First-principles data

LDA gives cubic Sr2FeZnO6 (space group Fm-3m) (pressure: 9 GPa) a magnetic moment per atom of 0.40 μB/atom. r2SCAN predicts that tetragonal Fe5GaIn2 (space group P4/mmm) has a magnetic moment per atom of 1.64 μB/atom. PBEsol+SOC predicts that NpPd5Al2 (space group I4/mmm) (remark: not the ground state) has a magnetic moment per atom of 0.40 μB/atom. r2SCAN predicts that MnFePtPd (space group Imm2) has a magnetic moment per atom of 0.00 μB/atom. r2SCAN predicts that triclinic Ti2VTe4 (space group P-1) (biaxial ε_∥ = +2.4%, (001) plane) has a magnetic moment per atom of 0.29 μB/atom. HSE06 predicts that Mn4Pt2ZnCu (space group C222) has a magnetic moment per atom of 0.02 μB/atom. r2SCAN gives tetragonal Cs2CrClBr5 (space group I4mm) (biaxial ε_∥ = +2.4%, (001) plane) a magnetic moment per atom of 0.24 μB/atom. HSE06 predicts that ErAlH6 (space group R-3m) has a magnetic moment per atom of 0.38 μB/atom. r2SCAN gives orthorhombic MnSnPb (space group Ima2) a magnetic moment per atom of 1.08 μB/atom. r2SCAN predicts that monoclinic Fe3PtNi4 (space group C2/m) (biaxial ε_∥ = -1.5%, (010) plane) has a magnetic moment per atom of 1.49 μB/atom. SOGGA11 predicts that monoclinic CoNi5 (space group P2/m) (biaxial ε_∥ = +0.5%, (100) plane) has a magnetic moment per atom of 0.82 μB/atom. r2SCAN gives tetragonal Ru2Co2Cu2AlGa (space group P4mm) a magnetic moment per atom of 0.55 μB/atom. r2SCAN predicts that tetragonal CrPt6In (space group P4/mmm) has a magnetic moment per atom of 0.36 μB/atom. LAK gives Fe3Pd5 (space group Cmmm) (spins alternating (100) planes) a magnetic moment per atom of 0.00 μB/atom. PBEsol gives orthorhombic Ti2Ag (space group Cmmm) a magnetic moment per atom of 0.23 μB/atom. PBEsol gives NiFe2Se4 (space group C2/m) (-2.25% biaxial strain in the (001) plane) a magnetic moment per atom of 0.19 μB/atom. TASK predicts that orthorhombic Co4Al3Ge (space group Pmmm) ([001] axis strained uniaxially by -2%) has a magnetic moment per atom of 0.21 μB/atom. TPSS gives tetragonal Hf2IrRhCo2Ga2 (space group P-4m2) a magnetic moment per atom of 0.25 μB/atom. r²SCAN+rVV10 gives triclinic Cd2NiC10N4O8H14Cl4 (space group P-1) a magnetic moment per atom of 0.05 μB/atom. r2SCAN gives Mn2RuC6As6 (space group P-31m) (remark: not the ground state) a magnetic moment per atom of 0.00 μB/atom. HSE12 predicts that hexagonal NbMo2Se4Te2 (space group P-6m2) has a magnetic moment per atom of 0.09 μB/atom. r2SCAN gives rhombohedral Sc2MnZrO6 (space group R3) a magnetic moment per atom of 0.50 μB/atom. r²SCAN-L gives trigonal RuCoPbO6 (space group P312) ([0001] axis strained uniaxially by -2.25%) a magnetic moment per atom of 0.13 μB/atom. PBEsol+SOC predicts that tetragonal Ti4CoCu8Al3 (space group P4/mmm) has a magnetic moment per atom of 0.23 μB/atom.